Computed values

formula; space group; functional; ΔH_f [eV/atom]; expt.
Sn1 Sr2; #62; r²SCAN; -0.75; -
O4 Sc2 Sr1; #62; r²SCAN; -3.65; -
C1 Cs1 N3; #2; HSEsol; -0.22; -
ordered Ta0.5Nb0.5Te3; #38; r2SCAN+rVV10; -0.38; -
MgSiO3 post-perovskite; Cmcm; r²SCAN; -2.82; MgSiO3 (phase not stated): formation enthalpy -370.2 kcal/mol (298 K)
CdSbP; P41; HSE06; -0.06; -
antiperovskite Ti3AlN; -; r²SCAN; -1.03; -
Ca1 Ga3 Na1 P4; #25; r²SCAN; -0.61; -
Be5 Cd1 Se6; #146; HSE06; -0.85; -
Al1 Nb1 Ni2; #225; r²SCAN; -0.45; -
B1 Bi3 O9 Te1; #173; HSE06; -1.41; -
Ag1 Cu2 Li1 O4; #12; r2SCAN+U; -0.85; -